Computed values

rev-vdW-DF2 gives one Pb atom on a perfect, vacancy-free 1H-TaS2 ML sheet (freestanding) (saddle-point geometry for through-sheet diffusion) a deformation energy of the sheet of 6.34 eV.
transition-state theory on r2SCAN+rVV10 predicts that the reaction HfCp(NMe2)3 → C11H22HfN3* + H* (by C-H scission; HfCp(NMe2)3 = (cyclopentadienyl)tris(dimethylamido)hafnium) at a full inhibitor layer of methanesulfonic acid (bound by MeSO3H → CH3SO3* + ½ H2; 6.1 per nm²) on bare W(110) (1.48 nm² cell, gas at 10 Pa) (remark: not checked against measurements; a product has no bond to the surface, and might desorb; an inhibitor lifts off the surface, over an unknown barrier; an unconfirmed saddle; assumes that the H is carried off; includes a rearrangement of the surface; the inhibitors move aside, over an unknown barrier; with estimated vibrations) has a log10 of the net rate per site in s⁻¹ at 150 °C, for this reaction in the absence of competing ones of -14.1, a log10 of the net rate per site in s⁻¹ at 250 °C, for this reaction in the absence of competing ones of -12.8 and a log10 of the net rate per site in s⁻¹ at 350 °C, for this reaction in the absence of competing ones of -11.8.
rev-vdW-DF2//r2SCAN+rVV10 predicts that the reaction B(CH3)3(g) → B(CH3)2* + CH3* (dissociative adsorption) at the two atoms of one dimer (bare Si and bare Si) on otherwise hydrogen-covered, 2×1-reconstructed (001) surface of silicon (lateral cell size 2.36 nm²) (remark: not checked against measurements) has an E(pre-reaction complex) − E(surface) − E(gas-phase reactant) of -0.48 eV and a ΔE_rxn (separated reactants → product) of -2.07 eV.
PBE0-D3(BJ) predicts that the gas-phase reaction TaCl4(Me-amd) → TaCl3(Me-amd) + Cl (Me-amd: N,N'-dimethylacetamidinato) has a Ta-Cl internuclear distance to the outgoing ligand in the undissociated reactant of 2.344 Å, a cumulative Wiberg-Mayer bond order of the leaving ligand to the remaining fragment of 0.87, a relaxed force constant of the dissociating bond of 183 N/m, a net Bader charge on the leaving group in the reactant of -0.60 e and an electronic dissociation energy to unrelaxed fragments of 447 kJ mol⁻¹.
CCSD(T)//ωB97X-D3(BJ) gives the gas-phase ion-pair formation e⁻ + GaH2Me → GaH2⁺ + CH3⁻ + e⁻ (remark: not checked against measurements) a thermodynamic threshold (T = 0 K) of 10.18 eV.
harmonic transition-state theory on rev-vdW-DF2 predicts that *CH3CCH2 → *CH3CCH + *H on the Co/Si-terminated CoSi(100) facet (remark: this method missed its lab check on barriers) has a log₁₀ of the forward rate constant k_f (s⁻¹) at 200 °C of 2.7, a log₁₀ of the forward rate constant k_f (s⁻¹) at 300 °C of 4.5, a log₁₀ of the forward rate constant k_f (s⁻¹) at 400 °C of 5.8 and a base-10 logarithm of the per-site reverse rate constant in s⁻¹ at 300 °C and unit coverages of 9.5.
r2SCAN+rVV10 in VASP gives HCl on AlN(10-10) with OH on all top Al sites and H on all top N sites, one per site (coverage 1.08 per nm², reacted: split into Cl (unbound) and H (on O), 1 Cl-H bond opened) (remark: not checked against measurements; the surface is metastable, as it has a lower form) an adsorption energy of the reacted state relative to the gas-phase molecule (negative if exothermic) of -0.82 eV.
GGA-PBEsol predicts that zirconium at the coincidence-lattice interface of copper (111) with the nitrogen-terminated (0001) face of WC-type TaN (A = 0.66 nm² per solute, coincidence lattice of 4:3 surface meshes, azimuthal rotation 30°, TaN strained by -0.6% and -0.6%) (remark: not checked against measurements; an idealized interface, with no sites tried inside the TaN; the two sides sheared, so it depends on the coverage) has a minimum segregation energy over all sites, relative to a substitutional site in bulk Cu (negative if bound) of -3.01 eV.
RPBE//r2SCAN+rVV10 gives the reaction O(surface) + Cl2(g) → 2 Cl(surface) + 1/2 O2(g) on rearranged, initially bare β-Ga2O3(010) with 0.7 O/nm² each replaced by 2 Cl (A = 1.37 nm² per surface cell) (remark: not checked against measurements; a rebuilt layer, which a real surface needn't reach) a mean energy of reaction for building up this coverage from zero of -1.50 eV.
optB88-vdW//rev-vdW-DF2 gives the reaction Mo(CH3NCH2)(N(CH3)2)3* → Mo(N(CH3)2)3* + CH3NCH2* on Mo(110) (remark: this method puts whole depositions too far uphill) a Δ_rE for separately adsorbed species of -1.20 eV.
rev-vdW-DF2 gives an adlayer of Cp on Si-terminated C54-TiSi2(111) (lateral cell area: 1.82 nm²) (remark: not checked against measurements) an E_f per adsorbate at 5.0 nm⁻² (average, referenced to CH4(g) and H2(g)) of 5.98 eV.
HSE06 gives the Al_Hf substitutional defect in the TiN(001)/m-HfO2(010)/TiN(001) heterostructure with 7.5 O/nm² in excess (distance to the outermost electrode plane 3.4 Å, interface 1, in HfO2 (monoclinic), coordination 7 O, sheet density 9.4×10¹³ cm⁻²) (remark: one site in one model; the defect moves or rebonds away from this site) a defect-induced gain in Bader electrons of the electrode of -0.34 and a charge state of the Al atom by Bader charge partitioning of 2.59 e.